Within DFT-PBEsol, Zr6C3N (C2) is found to have a ΔHf of -1.00 eV atom⁻¹. the Au-Zn-Ga compound Au2ZnGa3 (P4_2/mcm) was studied in PET-OMAD-S (machine-learned potential), where its G_VRH equals 8.41 GPa, its E_Hill equals 24.43 GPa, its maximum zone-centre vibrational frequency of the computational cell equals 186.1 1/cm, its total-energy difference E − E(ordered Pn-3m) equals 9.200 meV per atom and its Voigt-Reuss-Hill Poisson ratio ν_VRH equals 0.453. Within r2SCAN-L, barium zirconium titanium oxide (Ba3ZrTi2O9) (Amm2) (remark: doubtful) is found to have a directionally averaged hole effective mass (harmonic mean) of 1.487 m0. W2Si3C5 (Imm2) (-1.5% uniaxial strain along [010]) was studied in DFT-PBEsol, where its cell volume per atom equals 11.3 Å^3/atom.